## MgBaAsF in No. 166
r2SCAN+rVV10 results
shear modulus: 32 GPa
Young's modulus: 81 GPa

## Ni3Ba6O10 in No. 71
r2SCAN results
shear modulus: 44 GPa
Young's modulus: 115 GPa